compound & space group & system & theory & site-averaged isomer shift δIS (rel. to Ir metal) [mm/s] \\
\hline
Ir5La7 & No. 12 & 193Ir Mössbauer spectrum & DFT-r2SCAN & 3.19 \\
CaBe2Ge2-type Ir2GdSi2 & - & 193Ir Mössbauer spectrum & DFT-r2SCAN & 0.70 \\
PtIr3Y2Ge4 & No. 115 & 193Ir Mössbauer spectrum & DFT-r2SCAN & 0.25 \\
Zr2CrCoIr2Al2 & P-4m2 & 193Ir Mössbauer spectrum & DFT-r2SCAN & 0.83 \\
Ir3Rh2Cr4 & No. 12 & 193Ir Mössbauer spectrum & DFT-r2SCAN & 1.12 \\
Ir2Mo & No. 63 & 193Ir Mössbauer spectrum & DFT-r2SCAN & 0.65 \\
CuIr3Y2Ge4 & No. 115 & 193Ir Mössbauer spectrum & DFT-r2SCAN & 0.56 \\
Ti2Ir3Al & Cmmm & 193Ir Mössbauer spectrum & DFT-r2SCAN & 0.71 \\
YIr2Al2 & P4/nmm & 193Ir Mössbauer spectrum & DFT-r2SCAN & 1.10 \\
SnIr2Ta2Si & No. 6 & 193Ir Mössbauer spectrum & DFT-r2SCAN & 1.37 \\
IrRh2La3 & No. 12 & 193Ir Mössbauer spectrum & DFT-r2SCAN & 2.59 \\
Al7Ir5Ca6 & No. 193 & 193Ir Mössbauer spectrum & DFT-r2SCAN & 0.66 \\
Ir4Zr3 & No. 148 & 193Ir Mössbauer spectrum & DFT-r2SCAN & 1.01 \\
Sn4Ir3 & No. 166 & 193Ir Mössbauer spectrum & DFT-r2SCAN & -0.10 \\
Ca2Ir2In3Ga & Cm & 193Ir Mössbauer spectrum & DFT-r2SCAN & 0.41 \\
Ir5BaSi3 & No. 63 & 193Ir Mössbauer spectrum & DFT-r2SCAN & -0.11 \\
WRhIr2 & Amm2 & 193Ir Mössbauer spectrum & DFT-r2SCAN & 0.59 \\
Sc3Ir4Sn & R-3m & 193Ir Mössbauer spectrum & DFT-r2SCAN & 0.27 \\
GaIr2Y6 & No. 71 & 193Ir Mössbauer spectrum & DFT-r2SCAN & 2.39 \\
Ir2TiHfAs2 & No. 6 & 193Ir Mössbauer spectrum & DFT-r2SCAN & 0.48 \\
Ir2Sm3Si2 & No. 63 & 193Ir Mössbauer spectrum & DFT-r2SCAN & 1.16 \\
Ir9CrW2 & No. 123 & 193Ir Mössbauer spectrum & DFT-r2SCAN & 0.46 \\
Sr2Ir3PtSb4 & P-4m2 & 193Ir Mössbauer spectrum & DFT-r2SCAN & -0.31 \\
Hf2NiIr3Si4 & P-4m2 & 193Ir Mössbauer spectrum & DFT-r2SCAN & 0.89 \\
Ir4RhTa5 & No. 123 & 193Ir Mössbauer spectrum & DFT-r2SCAN & 0.91 \\
Ga4PdIr3 & No. 123 & 193Ir Mössbauer spectrum & DFT-r2SCAN & -1.09 \\
Ir2B3 & No. 12 & 193Ir Mössbauer spectrum & DFT-r2SCAN & -0.04 \\
Sc2Ir3Si5 & Ibam & 193Ir Mössbauer spectrum & DFT-r2SCAN & 0.78 \\
SnIr2Y6 & No. 71 & 193Ir Mössbauer spectrum & DFT-r2SCAN & 2.24 \\
Mg2Ir5Si3 & Cmc21 & 193Ir Mössbauer spectrum & DFT-r2SCAN & -0.32 \\
Ir7Hf4Ge6 & No. 229 & 193Ir Mössbauer spectrum & DFT-r2SCAN & -0.40 \\
AuIr4La2As3 & No. 115 & 193Ir Mössbauer spectrum & DFT-r2SCAN & -0.55 \\